Calculated properties

[r2SCAN+rVV10] SiMe3(OH) adsorbed on bare Ir(111), coverage 0.98 per nm², intact: shortest bond from adsorbate O to surface Ir = 2.21 Å, largest change in Si-O bond length on adsorption = 0.050 Å, largest change in Si-C bond length on adsorption = -0.016 Å
[r2SCAN+rVV10] H2O adsorbed on bare IrO2(110), coverage 0.83 per nm², intact (remark: the thin slab distorts): shortest bond from adsorbate O to surface Ir = 2.09 Å, shortest hydrogen bond (O-H···O, from the adsorbate's H to the acceptor) = 1.54 Å, largest change in O-H bond length on adsorption = 0.084 Å